Formula	Symmetry	Theory	Result
RhPd4Ag	Fddd	r2SCAN meta-GGA	Rh 4d PDOS per atom integrated over occupied states 8.2; E_F-referenced center of mass of the occupied Rh 4d partial DOS -2.25 eV; Pd 4d PDOS per atom integrated over occupied states 9.3; E_F-referenced center of mass of the occupied Pd 4d partial DOS -2.49 eV; Ag 4d PDOS per atom integrated over occupied states 9.8; E_F-referenced center of mass of the occupied Ag 4d partial DOS -4.33 eV
La2Rh5Zn2Bi	P4/mbm, no. 127	r2SCAN meta-GGA	La 5d PDOS per atom integrated over occupied states 2.3; E_F-referenced center of mass of the occupied La 5d partial DOS -2.79 eV; La 4f PDOS per atom integrated over occupied states 0.3; E_F-referenced center of mass of the occupied La 4f partial DOS -1.78 eV; Rh 4d PDOS per atom integrated over occupied states 8.5; E_F-referenced center of mass of the occupied Rh 4d partial DOS -2.04 eV
SmIr2Ge2	P4/nmm, no. 129	r2SCAN meta-GGA	Ge 4p PDOS per atom integrated over occupied states 2.8; E_F-referenced center of mass of the occupied Ge 4p partial DOS -4.10 eV
C6H14Mo2N2O8S4Zn	P21	r2SCAN+rVV10	Mo 4d PDOS per atom integrated over occupied states 4.3; band center ε_4d − E_VBM of occupied Mo states -3.05 eV; C 2p PDOS per atom integrated over occupied states 2.4; band center ε_2p − E_VBM of occupied C states -5.53 eV; O 2p PDOS per atom integrated over occupied states 4.8; band center ε_2p − E_VBM of occupied O states -3.95 eV
CaPdCuGe2	I-4m2, no. 119	r2SCAN meta-GGA	Ge 4p PDOS per atom integrated over occupied states 3.3; E_F-referenced center of mass of the occupied Ge 4p partial DOS -3.14 eV
Y6Ag5Bi	Immm, no. 71	r2SCAN meta-GGA	Y 4d PDOS per atom integrated over occupied states 2.1; E_F-referenced center of mass of the occupied Y 4d partial DOS -2.03 eV; Ag 4d PDOS per atom integrated over occupied states 9.7; E_F-referenced center of mass of the occupied Ag 4d partial DOS -5.20 eV; Bi 6s PDOS per atom integrated over occupied states 1.6; E_F-referenced center of mass of the occupied Bi 6s partial DOS -11.72 eV
Hf3Zn7Al2	R-3m, no. 166	r2SCAN meta-GGA	Hf 5d PDOS per atom integrated over occupied states 3.6; E_F-referenced center of mass of the occupied Hf 5d partial DOS -1.72 eV; Zn 3d PDOS per atom integrated over occupied states 9.9; E_F-referenced center of mass of the occupied Zn 3d partial DOS -7.67 eV; Al 3p PDOS per atom integrated over occupied states 3.0; E_F-referenced center of mass of the occupied Al 3p partial DOS -3.92 eV
Mn2TiTe4	C2/m, no. 12	r2SCAN meta-GGA	Te 5p PDOS per atom integrated over occupied states 4.7; E_F-referenced center of mass of the occupied Te 5p partial DOS -3.19 eV
La2Mg2Ag9In	C222, no. 21	r2SCAN meta-GGA	La 5d PDOS per atom integrated over occupied states 2.5; E_F-referenced center of mass of the occupied La 5d partial DOS -2.23 eV; La 4f PDOS per atom integrated over occupied states 0.2; E_F-referenced center of mass of the occupied La 4f partial DOS -2.15 eV; Ag 4d PDOS per atom integrated over occupied states 9.8; E_F-referenced center of mass of the occupied Ag 4d partial DOS -5.08 eV
SrYCuSi3	Fmmm, no. 69	r2SCAN meta-GGA	Y 4d PDOS per atom integrated over occupied states 2.1; E_F-referenced center of mass of the occupied Y 4d partial DOS -2.43 eV; Cu 3d PDOS per atom integrated over occupied states 9.7; E_F-referenced center of mass of the occupied Cu 3d partial DOS -3.72 eV; Si 3p PDOS per atom integrated over occupied states 3.3; E_F-referenced center of mass of the occupied Si 3p partial DOS -3.34 eV
K6HgF8	R-3, no. 148	r2SCAN meta-GGA	K 3p PDOS per atom integrated over occupied states 6.0; band center ε_3p − E_VBM of occupied K states -10.41 eV; Hg 5d PDOS per atom integrated over occupied states 9.9; band center ε_5d − E_VBM of occupied Hg states -3.73 eV; F 2p PDOS per atom integrated over occupied states 5.8; band center ε_2p − E_VBM of occupied F states -1.16 eV
Hf4NiCu	P4/mmm, no. 123	r2SCAN meta-GGA	Hf 5d PDOS per atom integrated over occupied states 3.1; E_F-referenced center of mass of the occupied Hf 5d partial DOS -1.85 eV; Ni 3d PDOS per atom integrated over occupied states 8.8; E_F-referenced center of mass of the occupied Ni 3d partial DOS -2.29 eV; Cu 3d PDOS per atom integrated over occupied states 9.6; E_F-referenced center of mass of the occupied Cu 3d partial DOS -3.43 eV
C16H13FO2S	P-1, no. 2	r2SCAN+rVV10	C 2p PDOS per atom integrated over occupied states 2.8; band center ε_2p − E_VBM of occupied C states -5.09 eV; H 1s PDOS per atom integrated over occupied states 0.7; band center ε_1s − E_VBM of occupied H states -5.86 eV; O 2p PDOS per atom integrated over occupied states 4.5; band center ε_2p − E_VBM of occupied O states -4.28 eV
CuMgP2O7	P-1, no. 2	r2SCAN+U	Cu 3d PDOS per atom integrated over occupied states 9.2; band center ε_3d − E_VBM of occupied Cu states -3.03 eV; P 3p PDOS per atom integrated over occupied states 1.1; band center ε_3p − E_VBM of occupied P states -5.53 eV; O 2p PDOS per atom integrated over occupied states 5.1; band center ε_2p − E_VBM of occupied O states -3.14 eV
LiPb2PdO6	P21/c, no. 14	r2SCAN meta-GGA	O 2p PDOS per atom integrated over occupied states 4.9; E_F-referenced center of mass of the occupied O 2p partial DOS -4.03 eV
Y2Pt4Zn3Al	P-4m2, no. 115	r2SCAN meta-GGA	Al 3p PDOS per atom integrated over occupied states 2.4; E_F-referenced center of mass of the occupied Al 3p partial DOS -3.75 eV